Computed values

Within r²SCAN, an In atom (bonded to 5 O; 3.89 Å from the defect) at interstitial H (charge +1; as a hydroxyl; nearest metals Zn at 2.7 Å, Zn at 2.7 Å, Zn at 2.7 Å, Zn at 3.5 Å and In at 3.8 Å) in low-density a-InGaZnO₄ (ρ = 5.24 g/cm³) (remark: such values missed their lab check, which had only other elements; a learned potential made the glass) is found to have a ¹¹⁵In NQCC (C_Q) of 234 MHz and a quadrupolar asymmetry parameter η_Q of 0.79.